DFT results

rev-vdW-DF2//r2SCAN+rVV10 run on (101)-oriented α-cristobalite SiO2 with 4.9 single surface silanol groups per square nanometer, etch step (*O)3Si(CF3) + HCl(g) → (*O)3SiCl + CHF3(g) (HCl replacing CF3), periodic slab with a lateral area of 1.63 nm² (remark: not checked against measurements) finished: adsorption energy before reaction (negative if bound) = -0.25 eV, reaction energy (from the separated reactants to the separated products) = -1.23 eV, reaction energy (from the separated reactants to the adsorbed products, before desorption) = -1.54 eV, desorption energy of the gaseous product = 0.32 eV